Computed values

Q: What does DFT-r2SCAN give for a sheet of Nb2S3Te (-1.6% uniaxial strain along a shortest lattice vector)?
A: The transverse strain in the plane is 0.489 %.

Task: estimate the DFT-HSE06 result for a 2D form of HfZrTi2Se8 (uniaxial strain εyy = +1%, y in-plane and ⊥ shortest lattice vector).
Answer: transverse strain in the plane -0.186 %

Task: estimate the DFT-HSE06 result for a 2D form of WMoS3Se (uniaxial strain εyy = +1%, y in-plane and ⊥ shortest lattice vector).
Answer: transverse strain in the plane -0.218 %

Task: estimate the DFT-r2SCAN result for a 2D form of BiSb3SeTe5 (uniaxial strain εyy = +4%, y in-plane and ⊥ shortest lattice vector).
Answer: transverse strain in the plane -0.734 %

Task: estimate the DFT-r2SCAN result for a 2D form of In3GaTe4 (uniaxial ε = -0.75% along the shortest lattice translation).
Answer: transverse strain in the plane 0.188 %

Task: estimate the DFT-r2SCAN result for a 2D form of HfZrS2Te2 (uniaxial strain εyy = +1%, y in-plane and ⊥ shortest lattice vector).
Answer: transverse strain in the plane -0.184 %

Q: What does DFT-HSE06 give for a 2D form of GaB3N2P2 (uniaxial strain εyy = +2%, y in-plane and ⊥ shortest lattice vector)?
A: The transverse strain in the plane is -0.293 %.